{"formula": "bilayer of α-In2Se3-type In2S3 (fourfold side up) on α-In2Se3-type In2S3 (fourfold side down) sliding from AbBcA BaCcB to AbBcA CbAaC stacking", "case": "P = 4 GPa along the layer normal, ABC notation starting at the bottom, uppercase for anion sites", "xc": "r²SCAN+rVV10", "remark": "not checked against measurements", "magnitude of the vacuum-level difference across a freestanding α-In2Se3-type In2S3 layer on this lattice [V]": 1.64}